Computed values

r2SCAN+U predicts that nickel technetium oxide (NiTcO3) [P-1] has an atomic volume of 10.3 Å³ per atom.